Computed values

HISS gives a substitutional tungsten dopant in C (Fd-3m) (spin state with total moment 0 μB for defect charge +2 and 1 μB for defect charge +1) (remark: this method missed its lab check) a transition level ε(+/2+) measured from the VBM of 0.59 eV and a transition level ε(+/2+) measured down from the CBM of 5.43 eV.

r2SCAN+rVV10 with HSE06 band edges gives platinum at an interstitial site in ordered AlSb0.75As0.25 (P-43m) (ordered alloy) (remark: a lower state may be missing; spin-orbit coupling matters here, and is left out; less sure for a partly filled d or f shell) a transition level ε(0/+) measured from the VBM of 0.19 eV and a transition level ε(0/+) measured down from the CBM of 1.23 eV.

HSE06 gives an arsenic atom occupying an oxygen lattice site in ordered PbZr0.5Ti0.5O3 (R3m) (Wyckoff 9b, neighbors Zr ×1, Ti ×1, Pb ×1, avg. distance 2.19 Å) (remark: an unsure finite-size correction; the host's gap is unsure; not checked against measurements) a transition level ε(5+/7+) measured from the VBM of 1.19 eV and a transition level ε(5+/7+) measured down from the CBM of 2.73 eV.

DD-RSH-CAM gives palladium at an interstitial site in α-quartz GeO2 (P3121) (remark: a lower state may be missing; less sure for a partly filled d or f shell; the carriers may be the host's own; a charge may not be stable; the host's gap may be too wide; this method missed its lab check) a transition level ε(3+/4+) measured from the VBM of 0.53 eV and a transition level ε(3+/4+) measured down from the CBM of 7.85 eV.

r²SCAN gives Bi on Y's site in cubic Y2O3 (Ia-3) (on the Y site with 6 O neighbours at a mean 2.28 Å, net spin 0 μB at charge -2 and 1 μB at charge -3, in a metastable form at charge -3) (remark: one charge is never the lowest (negative U); one charge would lose its carrier to a band; the host itself traps this carrier about as well; this method missed its lab check) a transition level ε(3-/2-) measured from the VBM of 4.89 eV and a transition level ε(3-/2-) measured down from the CBM of -0.22 eV.

DD-RSH-CAM gives manganese at an interstitial site in γ-InSe (R3m) (remark: a lower state may be missing; less sure for a partly filled d or f shell; this method missed its lab check) a transition level ε(0/2+) measured from the VBM of 1.28 eV and a transition level ε(0/2+) measured down from the CBM of 0.17 eV.

HISS gives interstitial aluminum in wurtzite AlN (spin state with total moment 1 μB for defect charge +2 and 0 μB for defect charge +1) (remark: one charge is never the lowest (negative U); this method missed its lab check) a transition level ε(+/2+) measured from the VBM of 4.04 eV and a transition level ε(+/2+) measured down from the CBM of 2.58 eV.

r2SCAN+rVV10 with spin–orbit coupling gives a single Cr atom adsorbed on suspended single-layer black phosphorus (remark: the same atoms are lower as another defect; such values missed their lab check) a transition level ε(0/+) measured from the VBM of 0.44 eV, a transition level ε(0/+) measured down from the CBM of 0.59 eV and a CTL (+1/0) w.r.t. vacuum of -4.76 eV.